Calculated properties

When CuGaS₂ [P4/mmm, no. 123] is calculated with r2SCAN+rVV10, the lowest optical phonon at the zone centre (negative if imaginary) is 47.35 cm⁻¹.
When YGaAl2N4 [P-42m] is calculated with DFT-PBEsol, the lowest optical phonon at the zone centre (negative if imaginary) is 169.4 cm⁻¹, the mean electronic relative permittivity is 6.043, the long-wavelength refractive index (mean over directions) is 2.458 and the birefringence (extraordinary less ordinary index) is 0.035.
When β-MoSi₂ [P6₂22, no. 180] (+3% biaxial strain parallel to (0001)) is calculated with DFT (r2SCAN), the lowest optical phonon at the zone centre (negative if imaginary) is 193.4 cm⁻¹.
We ran GFN1-xTB (tight binding) on InAs (-2% biaxial strain parallel to (001)) and found that its lowest optical phonon at the zone centre (negative if imaginary) is 231.2 cm⁻¹.